Simulation summary

Calculations on Mo(PF2)2(PF3)3/Mo(110) with optB88-vdW//rev-vdW-DF2 (remark: the same calculation in rev-vdW-DF2 missed its lab check; a bond is so stretched that an adsorbate may be little more than its pieces; some starts fell apart, so it may be short-lived) yield an E_f (vs. Mo(s), HF(g), PH3(g), H2(g)) of -12.94 eV. Calculations on H interstitial in amorphous InGaZnO4 (cooling rate 3 K/ps) (mean over 3 sites with 1 In + 1 Ga around the hydroxyl's O, Fermi level at the conduction band minimum, against ½H2) with HSE (remark: a learned potential made the glass; not checked against measurements) yield a defect formation energy, q = +1 of -0.74 eV.